- sodium beryllate (space group Ibam, orthorhombic), compare: mixture: LDA against the same mixture relaxed again energy in LDA above the mixture of its competing phases -30 meV per atom
- Co3 Ti1 (space group I4/mmm, tetragonal), compare: mixture: LDA against the same mixture relaxed again energy in LDA above the mixture of its competing phases -33 meV per atom
- Ca1 O4 Sr1 Ti1 (space group P4/nmm, tetragonal), compare: mixture: LDA against the same mixture relaxed again energy in LDA above the mixture of its competing phases 51 meV per atom